Computed values

Formula; Space group; Method; D(E) averaged from about 0.4 eV below to about 0.4 eV above E_F [states/eV per atom]
HfTi4C2N3; R3m; HSE06; 0.268